Simulation summary

Crystal & Symmetry & Method & Average Bader charge of Ag [e] & Average Bader charge of Ga [e] & Average Bader charge of Al [e] \\
\hline
Al4Ga5Ag & C2/m & r²SCAN & -1.01 & -0.42 & 0.78 \\